DFT results

At the ωB97M-V//ωB97X-D3(BJ) level, gaseous Bi(SiH3)2⁺ (cation of: bis(silyl)bismuth) shows a GS spin multiplicity of 1.
At the ωB97M-V//ωB97X-D3(BJ) level, gaseous Si(SH)2 (name: bis(sulfanyl)silicon) shows a GS spin multiplicity of 1.
According to ωB97M-V//ωB97X-D3(BJ), gaseous Rh(acac)2⁻ (anion of: bis(acetylacetonato)rhodium) has a GS spin multiplicity of 1.
According to ωB97M-V//ωB97X-D3(BJ), gaseous NbCl⁻ (anion of: niobium monochloride) (remark: a ground state's spin is unsure) has a GS spin multiplicity of 6.